Within HSE, rhombohedral MnCr₂TiO₆ (R3) is found to have a high-frequency dielectric constant of 5.29, a refractive index of 2.30, an optical anisotropy Δn of 0.042, a below-bandgap Fresnel reflectance of 0.155 and an electronic polarisability of 14.4 Å³ per formula unit. Within r²SCAN, orthorhombic BaPdO₂ (Cmcm) is found to have a high-frequency dielectric constant of 4.48, a lattice contribution to the static dielectric constant of 5.29, a refractive index of 2.12, an optical anisotropy Δn of 0.390, a below-bandgap Fresnel reflectance of 0.128 and an electronic polarisability of 9.75 Å³ per formula unit. Within HSE, tetragonal Mg₁₄MnVO₁₆ (P4/mmm) is found to have a high-frequency dielectric constant of 3.19, a refractive index of 1.79, an optical anisotropy Δn of 0.017, a below-bandgap Fresnel reflectance of 0.080 and an electronic polarisability of 30.6 Å³ per formula unit. Ca2ScSbO6 (P21/c) was studied in HSE, where its high-frequency dielectric constant equals 3.68, its refractive index equals 1.92, its optical anisotropy Δn equals 0.010, its below-bandgap Fresnel reflectance equals 0.099 and its electronic polarisability equals 13.7 Å³ per formula unit.